DFT results

Task: estimate the PBE0-D3(BJ)//ωB97X-D3(BJ) result for the gas-phase reaction e + MoO₂ClI → MoOClI + O⁺ + 2e (remark: not checked against measurements).
Answer: thermodynamic energy threshold E_thr at 0 K 19.65 eV

Q: What does r²SCAN-D4//ωB97X-D3(BJ) give for the gas-phase reaction e + CHFCl₂ → CFCl₂ + H⁺ + 2e?
A: The thermodynamic energy threshold E_thr at 0 K is 17.47 eV.

Q: What does CCSD(T)//ωB97X-D3(BJ) give for the gas-phase reaction e + WF₂ → WF + F⁺ + 2e (remark: not checked against measurements; a ground state's spin is unsure)?
A: The thermodynamic energy threshold E_thr at 0 K is 23.72 eV.

Q: What does r²SCAN-D4//ωB97X-D3(BJ) give for the gas-phase dissociative ionization e⁻ + Ru(chd)(CO)2 → Ru(CO)2⁺ + chd + 2 e⁻ (chd: 1,3-cyclohexadiene) (remark: not checked against measurements)?
A: The thermodynamic energy threshold E_thr at 0 K is 10.42 eV.

Q: What does ωB97M-V//ωB97X-D3(BJ) give for the gas-phase ion-pair formation e⁻ + Ga(NMe2)2 → Ga(NMe2)⁺ + NMe2⁻ + e⁻ (remark: not checked against measurements)?
A: The thermodynamic energy threshold E_thr at 0 K is 7.85 eV.

Task: estimate the ωB97M-V//ωB97X-D3(BJ) result for the electron-induced cleavage of a free CoCl(NH₂) molecule into neutral CoCl, the NH₂⁺ fragment ion and 2 outgoing electrons (remark: not checked against measurements; unsure, as CCSD(T) disagrees).
Answer: thermodynamic energy threshold E_thr at 0 K 14.38 eV

Task: estimate the PBE0-D3(BJ)//ωB97X-D3(BJ) result for the gas-phase ion-pair process e⁻ + Zr(GeH₃)Cl₃ → ZrCl₃⁺ + GeH₃⁻ + e⁻ (remark: not checked against measurements).
Answer: thermodynamic energy threshold E_thr at 0 K 8.56 eV

Task: estimate the r²SCAN-D4//ωB97X-D3(BJ) result for the gas-phase dissociative ionization e⁻ + c-C5F10 → C5F9⁺ (SMILES F[C]1C(F)(F)C(F)(F)C(F)(F)C1(F)F) + F + 2 e⁻ (parent molecule: decafluorocyclopentane).
Answer: thermodynamic energy threshold E_thr at 0 K 14.70 eV

Q: What does PBE0-D3(BJ)//ωB97X-D3(BJ) give for the gas-phase dissociative ionization e⁻ + ScH(vinyl)2 → Sc(vinyl)2 + H⁺ + 2 e⁻ (remark: not checked against measurements)?
A: The thermodynamic energy threshold E_thr at 0 K is 16.68 eV.

Q: What does r²SCAN-D4//ωB97X-D3(BJ) give for the dissociation of an isolated CF₃CHFCF₃ molecule into CF₃CHFCF₂ and F⁻ upon capture of a free electron (parent molecule: 1,1,1,2,3,3,3-heptafluoropropane) (remark: not checked against measurements)?
A: The thermodynamic energy threshold E_thr at 0 K is 1.86 eV.

Task: estimate the PBE0-D3(BJ)//ωB97X-D3(BJ) result for the gas-phase dissociative electron attachment e⁻ + InCl2(OMe) → InCl(OMe)⁻ + Cl (remark: not checked against measurements).
Answer: thermodynamic energy threshold E_thr at 0 K 0.75 eV

Task: estimate the r²SCAN-D4//ωB97X-D3(BJ) result for the gas-phase ion-pair formation e⁻ + iPr-fmd → (CH3)2CHNCHN⁻ + iPr⁺ + e⁻ (parent molecule: the neutral radical of the N,N'-diisopropylformamidinato ligand) (remark: not checked against measurements).
Answer: thermodynamic energy threshold E_thr at 0 K 8.52 eV